First-principles data

intermetallic AuCu3Sn4 [P2/m], biaxial ε_∥ = +1%, (001) plane | DFT-PBEsol | longest Au–neighbour distance in the first coordination sphere: 2.816 Å | out-of-plane strain ε_⊥ for the (001) orientation: -1.282 %